- adsorbate-free monoclinic HfO$_{2}$($\bar{1}$11), one impact of a neutral 25 eV Br atom, perpendicular incidence, aimed 0.1 Å off the highest Hf atom, path 1.69 Å from O (at the top) and 0.10 Å from Hf (0.9 Å below the top), substrate at 0 K: RPBE molecular dynamics (remark: not checked against measurements; one trajectory, not a mean) kinetic energy of the reflected Br 3.90 eV, share of its energy that the reflected Br keeps 15.6 %